DFT results

Within r2SCAN, the Zn impurity in a Σ5(001) twist boundary of FCC Rh (substituting for Rh, 1.38 solute atoms per nm²) is found to have a shortest Zn-Rh distance of 2.47 Å, a Bader charge of the Zn solute of 0.47 e and an expansion normal to the boundary, relative to the clean one of -0.01 Å.